crystal	space group	system	theory	lattice constant a [Å]	cell parameter along the b axis [Å]	c [Å]	ρ [g cm⁻³]	mean distance to the closest neighbouring atom [Å]	smallest first-neighbour distance of cadmium [Å]
CdZn11	Pmm2, No. 25	+0.5% (100) biaxial strain	PBE	2.780	13.97	4.866	7.304	2.757	2.780